Computed values

[GGA-PBE] Au2Cu3Al5 in C2/m: mean bond length at the Au site for 11-fold coordination = 2.736 Å